Ge-Si bond oxidation in an aqueous medium with HO2⁻ as the oxidant (SiGe represented by a Ge(OH)2F-SiH3 cluster), 3 further explicit waters, etchant at 1 mol/L, multistep oxidation; ωB97M-V/C-PCM//B3LYP-D4 (remark: this method missed its lab check); Gibbs energy of the second transition state relative to the separated reactants (Si-O forms and Ge-O breaks, 25 °C) -3.1 kJ/mol; Gibbs energy of the second intermediate relative to the separated reactants, with the bond intact, 25 °C -22.2 kJ/mol; Gibbs energy of the third transition state relative to the separated reactants (Ge-O forms, Ge-Si breaks, O-O breaks and H transfer, 25 °C) -12.7 kJ/mol